Simulation summary

| compound | symmetry | system | method | DOS near EF (about ±0.4 eV) [states/eV per atom] |
|---|---|---|---|---|
| La2Rh4Ga3Al | No. 115 | neutral Rh vacancy (site 3 of 3), 30 atoms/cell | DFT (r2SCAN) | 0.538 |